First-principles data

Task: estimate the HSE06 result for a Co_Ga center in NaCl-type GaTe (1 in 16).
Answer: electronic density of states near the Fermi level (within about 0.4 eV) 0.332 states/eV per atom

Q: What does r²SCAN give for a free-standing 2D crystal of GeTiTe3?
A: The electronic density of states near the Fermi level (within about 0.4 eV) is 0.427 states/eV per atom, the spin polarization P close to the Fermi level is 83.58 % and the maximum spin magnetic moment on a single atom is 0.942 μB.